r2SCAN+rVV10 gives BiKCs2Cl6 (P21/c) a heat of formation of -1.95 eV per atom.
r2SCAN+rVV10 predicts that NbS2I2 (P-1) has a density of 4.73 g/cm³ and a cohesive energy E_c of 3.95 eV per atom.
DFT (r2SCAN) gives Sn3Pt2RuSc3 (P-62m) a mean atomic volume of 19.0 A^3/atom.
hybrid DFT (HSE06) predicts that corundum-type In2O3 (R-3c) has a computed band gap of 2.74 eV. Measurements on In2O3 (R-3c) find a band gap of 3.0 eV (corundum type, approximate).
DFT (r2SCAN) predicts that Mo2SrLi2N4 (R-3m) has a mean atomic volume of 10.3 A^3/atom.
r2SCAN+rVV10 gives Au2Zr (I4/mmm) a magnetization M of 0.00 μB/atom.
DFT (r2SCAN) gives BaZnF4 (Cmc21) a magnetization M of 0.00 μB/atom.
r2SCAN+rVV10 gives WS3(10-1) (P21/m) an E_vac − E_F of 5.82 eV.